{"compound": "CuAu-I ordered In0.5Ga0.5As", "space_group": "P-4m2", "system": "H interstitial (H_{i}), In and Ga in alternate (001) planes (the real alloy is mostly random), charge +1, atom: As with 1 H at 1.54 Å, 1 Ga at 2.48 Å and 2 In at 2.64 Å, 1.5 Å from the defect", "method": "r2SCAN ΔSCF", "remark": "such values missed their lab check; one k-point can split like atoms by about 0.3 eV", "As 3d BE shift vs. pristine crystal [eV]": 0.80, "As 3d BE shift due to initial-state effects, relative to the perfect lattice [eV]": 0.66, "screening contribution to the As 3d binding-energy shift with respect to the pristine crystal [eV]": 0.14}